Calculated properties

| Formula | Symmetry | Method | Computed smallest direct gap [eV] |
|---|---|---|---|
| monoclinic BeCdHgTe3 | Cm | r2SCAN | 1.097 |